amorphous oxide of In and Zn in the atomic ratio 5:1, O atom (bonded to 4 In; 3.84 Å from the defect) at interstitial H (charge -1; as H on metal; nearest metals In at 1.8 Å, In at 1.9 Å, In at 2.1 Å, Zn at 3.1 Å and In at 3.4 Å) by HSE06 on r2SCAN geometries (remark: such values missed their lab check; a learned potential made the glass; the structure isn't a minimum in HSE06; usually not the lowest form at this charge) → ¹⁷O quadrupolar coupling constant C_Q 3.45 MHz
amorphous Ga-Zn oxide (Ga:Zn = 2:1), O atom (bonded to 1 Ga and 2 Zn; 3.29 Å from the defect) at interstitial H (charge -1; as a hydroxyl; nearest metals Ga at 2.4 Å, Zn at 2.6 Å, Zn at 2.7 Å, Zn at 3.1 Å and Ga at 3.2 Å) by r²SCAN (remark: such values missed their lab check; a learned potential made the glass; metals trap two of the electrons) → ¹⁷O quadrupolar coupling constant C_Q 5.02 MHz, η_Q 0.54
amorphous In-Ga-Zn oxide (In:Ga:Zn = 2:1:2), O atom (bonded to 3 In at 2.04 to 2.07 Å), defect-free, quenched sample 5 by r²SCAN (remark: such values missed their lab check; a learned potential made the glass) → ¹⁷O quadrupolar coupling constant C_Q 4.54 MHz, η_Q 0.35
a-InGaZnO (In:Ga:Zn = 2:3:1), O atom (bonded to 3 In and 1 Ga at 1.91 to 2.39 Å), quenched, defect-free, sample ID 5 by r²SCAN (remark: such values missed their lab check; a learned potential made the glass; the sign means little, as η is near 1) → ¹⁷O quadrupolar coupling constant C_Q 3.97 MHz, η_Q 0.99
amorphous oxide of Ga and Zn in the atomic ratio 5:1, O atom (bonded to 3 Ga; 2.71 Å from the defect) at an O vacancy with one H 4.0 Å away (charge +1; as H on metal; the missing O was bonded to 3 Ga; the metals nearest to the vacant site are Ga at 1.7 Å, Ga at 2.1 Å, Ga at 2.4 Å, Ga at 3.0 Å and Ga at 3.4 Å) by HSE06 on r2SCAN geometries (remark: such values missed their lab check; a learned potential made the glass; includes a lasting rearrangement of the glass) → ¹⁷O quadrupolar coupling constant C_Q 5.67 MHz
amorphous Ga₂O₃ (a-Ga₂O₃), O atom (bonded to 3 Ga; 3.83 Å from the defect) at interstitial H (charge -1; as H on metal; nearest metals Ga at 1.6 Å, Ga at 1.8 Å, Ga at 3.3 Å, Ga at 3.3 Å and Ga at 3.4 Å) by HSE06 on r2SCAN geometries (remark: such values missed their lab check; a learned potential made the glass; usually not the lowest form at this charge) → ¹⁷O quadrupolar coupling constant C_Q 4.67 MHz
amorphous In-Ga-Zn oxide (In:Ga:Zn = 1:4:1), O atom (bonded to 1 In and 2 Ga at 1.86 to 2.18 Å), defect-free, quenched sample 8 by r²SCAN (remark: such values missed their lab check; a learned potential made the glass; the sign means little, as η is near 1) → ¹⁷O quadrupolar coupling constant C_Q 4.57 MHz, η_Q 0.90
a-InGaZnO (In:Ga:Zn = 4:1:1), O atom (bonded to 3 In and 1 Zn; 2.96 Å from the defect) at interstitial H (charge +1; as a hydroxyl; nearest metals Zn at 2.3 Å, Ga at 2.5 Å, In at 2.6 Å, In at 3.4 Å and In at 3.4 Å) by HSE06 on r2SCAN geometries (remark: such values missed their lab check; a learned potential made the glass; includes a lasting rearrangement of the glass) → ¹⁷O quadrupolar coupling constant C_Q 3.45 MHz
amorphous In-Ga-Zn oxide (In:Ga:Zn = 3:1:1), O atom (bonded to 2 In, 1 Ga and 1 Zn at 2.00 to 2.29 Å), defect-free, quenched sample 8 by r²SCAN (remark: such values missed their lab check; a learned potential made the glass) → ¹⁷O quadrupolar coupling constant C_Q 2.62 MHz, η_Q 0.36
amorphous oxide of In and Ga in the atomic ratio 1:1, O atom (bonded to 1 In and 2 Ga; 2.66 Å from the defect) at an O vacancy holding one H (charge +1; as H on metal; the missing O was bonded to 2 In and 2 Ga; nearest metals Ga at 1.6 Å, In at 2.2 Å, In at 2.3 Å, Ga at 2.6 Å and Ga at 3.6 Å) by HSE06 on r2SCAN geometries (remark: such values missed their lab check; a learned potential made the glass) → ¹⁷O quadrupolar coupling constant C_Q 5.89 MHz
amorphous oxide of In and Ga in the atomic ratio 1:2, O atom (bonded to 2 Ga; 3.14 Å from the defect) at interstitial H (charge -1; as a hydroxyl; nearest metals Ga at 2.4 Å, In at 2.7 Å, Ga at 2.8 Å, Ga at 3.1 Å and Ga at 3.2 Å) by HSE06 on r2SCAN geometries (remark: such values missed their lab check; a learned potential made the glass; metals trap two of the electrons, and in HSE06 such forms are almost never as stable as charge +1; includes a lasting rearrangement of the glass) → ¹⁷O quadrupolar coupling constant C_Q -5.93 MHz
a-InGaZnO (In:Ga:Zn = 10:1:1), O atom (of a hydroxyl; neighbours In at 2.17 Å (which has 6 O), In at 2.27 Å (5 O), Zn at 2.34 Å (5 O); H at 0.986 Å; 0.99 Å from the defect) at interstitial H (charge -1; as a hydroxyl; nearest metals Ga at 2.4 Å, In at 2.6 Å, In at 2.7 Å, In at 2.7 Å and In at 3.2 Å) by HSE06 on r2SCAN geometries (remark: such values missed their lab check; a learned potential made the glass; metals trap two of the electrons, and in HSE06 such forms are almost never as stable as charge +1; includes a lasting rearrangement of the glass) → ¹⁷O quadrupolar coupling constant C_Q -5.32 MHz, η_Q 0.13
amorphous oxide of In and Zn in the atomic ratio 1:2, O atom (bonded to 1 In and 4 Zn; to 1 In and 3 Zn without the defect; 3.07 Å from the defect) at an O vacancy (charge 0; the missing O was bonded to 2 In and 2 Zn; nearest metals Zn at 1.5 Å, Zn at 1.6 Å, In at 2.3 Å, In at 2.6 Å and Zn at 2.9 Å) by HSE06 on r2SCAN geometries (remark: such values missed their lab check; a learned potential made the glass) → ¹⁷O quadrupolar coupling constant C_Q -1.19 MHz
a-InGaZnO (In:Ga:Zn = 3:2:1), O atom (bonded to 3 In and 1 Ga; 2.41 Å from the defect) at an O vacancy (charge 0; the missing O was bonded to 3 In and 1 Ga; nearest metals Ga at 1.6 Å, In at 2.0 Å, In at 2.6 Å, In at 2.6 Å and In at 3.6 Å) by r²SCAN (remark: such values missed their lab check; a learned potential made the glass) → ¹⁷O quadrupolar coupling constant C_Q -3.55 MHz, η_Q 0.86
amorphous In-Ga-Zn oxide (In:Ga:Zn = 1:3:6), O atom (bonded to 1 In and 3 Zn; 3.39 Å from the defect) at an O vacancy holding one H (charge -1; as H on metal; the missing O was bonded to 1 Ga and 3 Zn; nearest metals Zn at 1.5 Å, Ga at 1.7 Å, Zn at 2.0 Å, Zn at 2.3 Å and Ga at 3.4 Å) by r²SCAN (remark: such values missed their lab check; a learned potential made the glass; metals trap two of the electrons, and in HSE06 such forms are almost never as stable as charge +1) → ¹⁷O quadrupolar coupling constant C_Q 1.48 MHz, η_Q 0.77
amorphous oxide of In and Ga in the atomic ratio 2:1, O atom (bonded to 4 In at 2.07 to 2.42 Å), quenched, defect-free, sample ID 5 by HSE06 on r2SCAN geometries (remark: such values missed their lab check; a learned potential made the glass) → ¹⁷O quadrupolar coupling constant C_Q -3.61 MHz
a-InGaZnO (In:Ga:Zn = 1:2:1), O atom (bonded to 3 Ga; 3.28 Å from the defect) at an O vacancy holding one H (charge +1; as H on metal; the missing O was bonded to 2 Ga and 1 Zn; nearest metals Ga at 1.7 Å, Zn at 2.2 Å, Ga at 2.9 Å, Ga at 3.0 Å and Zn at 3.3 Å) by HSE06 on r2SCAN geometries (remark: such values missed their lab check; a learned potential made the glass; includes a lasting rearrangement of the glass) → ¹⁷O quadrupolar coupling constant C_Q 4.19 MHz
amorphous In-Ga-Zn oxide (In:Ga:Zn = 2:1:1), O atom (bonded to 3 In and 1 Ga; 3.95 Å from the defect) at interstitial H (charge -1; as a hydroxyl; nearest metals Zn at 2.6 Å, Ga at 2.7 Å, In at 2.7 Å, In at 2.7 Å and Zn at 3.1 Å) by LAK on r2SCAN geometries (remark: such values missed their lab check; a learned potential made the glass; it may ionize in a larger cell; metals trap two of the electrons, and in HSE06 such forms are almost never as stable as charge +1) → ¹⁷O quadrupolar coupling constant C_Q -2.41 MHz
amorphous In-Ga-Zn oxide (In:Ga:Zn = 2:1:3), O atom (bonded to 1 In, 1 Ga and 1 Zn; 2.93 Å from the defect) at interstitial H (charge -1; as H on metal; nearest metals Zn at 1.6 Å, Zn at 1.7 Å, Ga at 2.5 Å, Zn at 2.5 Å and Ga at 3.0 Å) by r²SCAN (remark: such values missed their lab check; a learned potential made the glass; usually not the lowest form at this charge) → ¹⁷O quadrupolar coupling constant C_Q -6.00 MHz, η_Q 0.66
amorphous oxide of Ga and Zn in the atomic ratio 1:2, O atom (bonded to 1 Ga and 2 Zn; 2.77 Å from the defect) at interstitial H (charge +1; as a hydroxyl; nearest metals Zn at 2.4 Å, Zn at 2.4 Å, Zn at 2.4 Å, Ga at 2.6 Å and Zn at 2.8 Å) by r²SCAN (remark: such values missed their lab check; a learned potential made the glass; includes a lasting rearrangement of the glass) → ¹⁷O quadrupolar coupling constant C_Q 5.38 MHz, η_Q 0.53
a-InGaZnO (In:Ga:Zn = 4:2:3), O atom (bonded to 2 In and 1 Ga; 2.53 Å from the defect) at an O vacancy with one H 2.7 Å away (charge -1; as H on metal; the missing O was bonded to 1 In, 1 Ga and 1 Zn; the metals nearest to the vacant site are Zn at 1.8 Å, In at 1.8 Å, In at 2.8 Å, In at 2.9 Å and Ga at 3.1 Å) by HSE06 on r2SCAN geometries (remark: such values missed their lab check; a learned potential made the glass; metals trap two of the electrons, and in HSE06 such forms are almost never as stable as charge +1) → ¹⁷O quadrupolar coupling constant C_Q 4.98 MHz
amorphous oxide of In and Ga in the atomic ratio 1:5, O atom (bonded to 3 Ga at 1.82 to 1.97 Å) (the lower in coupling of 2 such), quenched, defect-free, sample ID 7 by HSE06 on r2SCAN geometries (remark: such values missed their lab check; a learned potential made the glass; the sign means little, as η is near 1) → ¹⁷O quadrupolar coupling constant C_Q -5.39 MHz
a-InGaZnO (In:Ga:Zn = 3:1:2), O atom (bonded to 1 In and 3 Zn; 3.90 Å from the defect) at interstitial H (charge -1; as a hydroxyl; nearest metals Ga at 2.3 Å, Zn at 2.6 Å, In at 2.7 Å, Ga at 2.8 Å and In at 2.8 Å) by r²SCAN (remark: such values missed their lab check; a learned potential made the glass; it may ionize in a larger cell; metals trap two of the electrons, and in HSE06 such forms are almost never as stable as charge +1) → ¹⁷O quadrupolar coupling constant C_Q 1.71 MHz, η_Q 0.32
amorphous oxide of Ga and Zn in the atomic ratio 1:1, O atom (bonded to 2 Ga and 1 Zn; 2.67 Å from the defect) at an O vacancy (charge +2; the missing O was bonded to 2 Ga and 1 Zn; nearest metals Zn at 1.5 Å, Ga at 2.1 Å, Ga at 2.9 Å, Zn at 3.1 Å and Ga at 3.3 Å) by r²SCAN (remark: such values missed their lab check; a learned potential made the glass; includes a lasting rearrangement of the glass) → ¹⁷O quadrupolar coupling constant C_Q 4.85 MHz, η_Q 0.09